* zirconium boride (P6/mmm), In impurity, rich limits set by the pure elements or spontaneous vacancies, ignoring other compounds: RPBE on r2SCAN geometries (remark: the same calculation in r2SCAN missed its lab check; may not be converged with the cell's size; this route is in doubt) equilibrium activation energy for diffusion by the Zr vacancy mechanism, relative to its most stable site (Zr-rich limit) 10.32 eV, activation energy for Zr-vacancy-mediated diffusion at equilibrium under B-rich conditions, referenced to the most stable site 6.95 eV